Simulation summary

| Compound | Symmetry | Case | Theory | Result |
|---|---|---|---|---|
| Ni3AgSn2Bi | Cm | - | DFT-r2SCAN | lattice constant a 12.28 Å; lattice constant b 4.195 Å; lattice constant c 5.068 Å; density 9.695 g/cm³; mean distance to the nearest neighbour 2.579 Å; β of the conventional cell 106.6 ° |
| WTlOBr4 | P-1 | substitutional S on the O site, substituted fraction x = 1/4 | r2SCAN+rVV10 | lattice constant a 3.976 Å; lattice constant b 6.779 Å; lattice constant c 7.590 Å; mean distance from the doped site to its 2 nearest neighbours 2.198 Å; change in volume per atom 2.726 % |